{"compound": "Ti2S3", "space_group": "R-3c", "method": "r²SCAN", "mean atomic volume [A^3/atom]": 18}
{"compound": "Ir5 Mg1", "space_group": "R32", "method": "r²SCAN", "mean atomic volume [A^3/atom]": 14}
{"compound": "Co2 Mn1 Pt9", "space_group": "P4/mmm", "method": "r²SCAN", "mean atomic volume [A^3/atom]": 15}
{"compound": "C4 Cr1 Sc3", "space_group": "Immm", "method": "r²SCAN", "mean atomic volume [A^3/atom]": 12}
{"compound": "Rb2PbNb2O7", "space_group": "Imm2", "method": "r²SCAN", "mean atomic volume [A^3/atom]": 16}
{"compound": "SrMg3Ag2", "space_group": "P6/mmm", "method": "r²SCAN", "mean atomic volume [A^3/atom]": 24}
{"compound": "Fe1 Ga2 Rh3", "space_group": "P-3m1", "method": "r²SCAN", "mean atomic volume [A^3/atom]": 13}
{"compound": "La1 Mg2 Y1", "space_group": "P4/mmm", "method": "r²SCAN", "mean atomic volume [A^3/atom]": 30}